bare Pt(111), full inhibitor layer of pyridine (bound by pyridine → C5H4N* + ½ H2), 1.67 nm² cell, 4.2 molecules per nm² by r²SCAN+rVV10 -> mean length of the C-Pt bonds to the surface 2.00 Å, mean length of the N-Pt bonds to the surface 2.05 Å, mean Bader charge of a molecule's largest adsorbed fragment -0.15 e, change in the cell's dipole moment from the uninhibited surface (positive if its positive end points outward) 2.88 e Å